* LiRhAl2 (space group No. 225), Cd dopant on an Al site (Cd(Al)), 1 in 16: vdW-DF-cx density of states within about 0.4 eV of the Fermi level 0.372 states/eV per atom
* WMoN2 (space group P63/mmc), Ti substituting for Mo, 1 in 8: PBE density of states within about 0.4 eV of the Fermi level 0.365 states/eV per atom
* alpha-Si3N4 (space group P31c), C substituting for N (site 2 of 4), 1 in 16: PBE (remark: doubtful: the moment doesn't fit the electron count, so bands are partly filled on this k-mesh) net spin moment of the cell 0.500 μB, largest spin moment on one atom 0.399 μB
* MgZnSnSiO6 (space group R3): rigid-ion Morse (force field) bulk modulus 154 GPa
* CaLaSn (space group No. 194): PET-MAD-S 1.6 (machine-learned potential) elastic constant C44 35.95 GPa, highest zone-centre vibration of the computed cell 196.4 cm⁻¹, Poisson's ratio (Hill average) 0.240, longitudinal speed of sound in a polycrystal 3.940 km/s, transverse speed of sound in a polycrystal 2.304 km/s, elastic Debye temperature 243.0 K
* rock-salt SrTe (space group Fm-3m), (110) surface, 4.7 Å film: PBEsol mean distance to the nearest neighbour 3.144 Å, distance between the film's outermost nuclei 2.563 Å, shortest distance between two atoms 3.144 Å
* Nb2MoSi6 (space group No. 21): PET-OMat-S (machine-learned potential) formation energy -0.51 eV/atom
* ScLiSn (space group No. 216), neutral Sc on the Sn site (Sc(Sn)), 24-atom cell, from the pure elements: PET-OMat-S (machine-learned potential) formation energy 4.08 eV
* orthorhombic PtSi (space group Pnma), (010) surface, 7.2 Å film: LDA density of states within about 0.4 eV of the Fermi level 0.390 states/eV per atom
* hafnium (Hf), (10-10) surface slab, about 11 Å thick: PBEsol work function 3.98 eV
* CdHgSeTe (space group No. 156): SevenNet-0 (machine-learned potential) volume 33.7 Å³/atom
* ZrTi2N3 (10-10) (space group No. 164), 5.3 Å film: PBEsol surface energy 2.98 J/m2
* Y2ScAlO6, (11-20) film, about 8 Å thick: HSEsol calculated band gap 5.17 eV
* ordered Zr0.5Ti0.5Se2, two-dimensional crystal: PBEsol lattice constant a 3.599 Å, lattice constant b 6.249 Å, mean distance to the nearest neighbour 2.574 Å, height between the outermost atoms 3.192 Å, mean distance from Se to its 3 nearest neighbours 2.606 Å
* antimony sulfide (Sb2S3) (space group No. 62), two-dimensional crystal, 2 layers: HSE06 calculated smallest direct gap 1.969 eV [observed: bulk Sb2S3 (Pnma): smallest direct gap 1.72 eV (single crystal, direct, optical absorption)]
* Sn2S3Te (space group P3m1), neutral S vacancy (site 3 of 3), 24-atom cell, from the pure elements: rev-vdW-DF2 (remark: doubtful: it includes the strain energy of another functional's geometry) formation energy 0.43 eV
* Ga6P3Sb2As (space group No. 1), neutral P on the Ga site (P(Ga)) (site 2 of 3), 48-atom cell: HSE06 calculated widest gap near the Fermi level 0.878 eV, calculated gap between filled and empty levels 0.878 eV
* Pb2Sn2Se5S, sheet: PBE (remark: doubtful) work function 5.94 eV
* ordered HgSe0.5Te0.5 (space group No. 160): PBEsol formation energy -0.16 eV/atom
* ordered InAs0.4Sb0.6 (100) (space group No. 119), 6.9 Å film: LDA electron affinity 4.55 eV
* L12 NbIr3 (111), 4.5 Å film: PBE density of states within about 0.2 eV of the Fermi level 1.260 states/eV per atom
* vanadium(II) fluoride (VF2) (space group No. 136), (001) surface plane, 8.2 Å film: HSE06 magnetic moment 1.00 μB/atom
* Sn2GeSe6 (space group C2/m), sheet, 1 layer: r2SCAN+D3(BJ) ionization potential 6.13 eV
* Hf3ZrGe2Si6 (space group C2): PBE (remark: doubtful: it includes the strain energy of another functional's geometry) formation energy -0.49 eV/atom